Simulation summary

[r²SCAN on HSE06 geometries] 4H-SiC [P63mc], Mn on Si's site, 4H polytype, charge -1, spin 2, on the quasi-cubic site of Si, about Cs symmetry, nucleus: C with 3 Si at 1.83 to 1.87 Å and 1 Mn at 2.01 Å, 2.01 Å from the atom with the most spin (remark: in a test radical the isotropic part was over 25% off the all-electron value): isotropic ¹³C hyperfine coupling a = -7.46 MHz, axial ¹³C hyperfine coupling b (A∥ = a + 2b) = -1.30 MHz